Computed values

compound  space group  case  functional  remark  result
sphalerite (zinc(II) sulfide)  -  Si$_\text{S}$ defect  DD-RSH-CAM  -  spectral width of the emission at T = 300 K (h⁺ capture, initial q = -1) 0.39 eV
rhombohedral Sr$_6$ScAl(BO$_3$)$_6$  R$\bar{3}$  Li$_\text{Sr}$ defect  r2SCAN with HSE06 band edges  further charges may be stable  emission bandwidth at 300 K for electron capture by a center of charge 0 0.80 eV
trigonal BaPdTeO$_6$  P312  V$_\text{Ba}$ defect  r2SCAN with HSE06 band edges  -  emission bandwidth at 300 K for electron capture by a center of charge -1 0.48 eV
monoclinic Ga$_4$TiO$_8$  C2/m  Al$_\text{Ti}$ defect  r2SCAN with HSE06 band edges  further charges may be stable  emission bandwidth at 300 K for electron capture by a center of charge 0 0.68 eV
B-Nb2O5  C2/c  Mo on Nb's site  HSE06  -  spectral width of the emission at T = 300 K (h⁺ capture, initial q = 0) 0.70 eV
Rb2TbScTe4  P2/m  Te vacancy, site 2n at 0.28 0.5 0.31  r2SCAN+rVV10 with HSE06 band edges  further charges may be stable  spectral width of the emission at T = 300 K (h⁺ capture, initial q = +1) 0.40 eV
NaPO3  P-1  Cl on O's site, site 2i at 0.13 0.73 0.51  r2SCAN with HSE06 band edges  -  spectral width of the emission at T = 300 K (h⁺ capture, initial q = -1) 0.88 eV
nordenskiöldine (CaSn(BO$_3$)$_2$)  -  Sb$_\text{Sn}$ defect  r2SCAN with HSE06 band edges  -  spectral width of the emission at T = 300 K (h⁺ capture, initial q = -1) 0.79 eV
monoclinic Zn$_3$SeS$_2$  Cc  V$_\text{Se}$ defect  r2SCAN with HSE06 band edges  further charges may be stable  emission bandwidth at 300 K for electron capture by a center of charge +1 0.59 eV
orthorhombic BaSi2  Pnma  Si vacancy, site 4c at 0.41 0.25 0.59  r2SCAN with HSE06 band edges  -  emission bandwidth at 300 K for electron capture by a center of charge +1 0.25 eV
cubic hafnium pyrovanadate  Pa$\bar{3}$  Al$_\text{Hf}$ defect  r2SCAN with HSE06 band edges  further charges may be stable  emission bandwidth at 300 K for electron capture by a center of charge 0 0.64 eV
α-silicon nitride  -  C$_\text{Si}$ defect, Wyckoff site 6c, atomic coordinates 0.08, 0.51, 0  r2SCAN with HSE06 band edges  -  spectral width of the emission at T = 300 K (h⁺ capture, initial q = -1) 0.71 eV